compound	space group	method	percentage of total facet area from the dominant form in the equilibrium morphology [%]	Wulff shape elongation	energy of formation of a 5 nm nanocrystal [eV atom⁻¹]
Ti2Al2Gd4Ca2NaKO16	Cmm2	DFT (r2SCAN)	70	1	-3.260